First-principles data

| Compound | Space group | Case | Method | Remark | Result |
|---|---|---|---|---|---|
| MgO | Fm-3m | vacancy of O, charge +2, atom: Mg with 5 O at 1.95 to 2.07 Å, 2.3 Å from the defect | PBEsol ΔSCF on r2SCAN geometries | such values missed their lab check, which had only other elements; the frozen core may make Mg's shifts 10 to 20% too large | core-level Mg 2p binding-energy shift (relative to the perfect crystal) 1.00 eV |
| InGaZnO4 | P2/m | F on O's site next to Mg on Zn's site, Ga and Zn ordered in rows, charge +1, on the O site with 1 Zn at 1.98 Å and 3 In at 2.15 to 2.17 Å, atom: Mg with 4 O at 1.94 to 2.10 Å and 1 F at 2.03 Å, part of the defect | r2SCAN ΔSCF | such values missed their lab check, which had only other elements; the frozen core may make Mg's shifts 10 to 20% too large | core-level Mg 2p binding-energy shift (relative to Mg on Zn's site at charge 0) 0.58 eV; initial-state part of the Mg 2p shift (relative to Mg on Zn's site at charge 0) 0.53 eV; final-state (screening) part of the Mg 2p shift (relative to Mg on Zn's site at charge 0) 0.05 eV |
| α-Al2O3 | R-3c | F on O's site next to Mg on Al's site, charge 0, atom: Mg with 5 O at 1.93 to 2.07 Å and 1 F at 1.98 Å, part of the defect | PBEsol ΔSCF on r2SCAN geometries | such values missed their lab check, which had only other elements; the frozen core may make Mg's shifts 10 to 20% too large | core-level Mg 2p binding-energy shift (relative to Mg on Al's site at charge -1) 0.83 eV |
| α-quartz SiO2 | P3221 | Mg on Si's site next to Mg on Si's site, charge -2, atom: Mg with 5 O at 1.85 to 2.26 Å, part of the defect | HSE06 ΔSCF on r2SCAN geometries | such values missed their lab check, which had only other elements; the frozen core may make Mg's shifts 10 to 20% too large | core-level Mg 2p binding-energy shift (relative to Mg on Si's site at charge -2) 1.79 eV |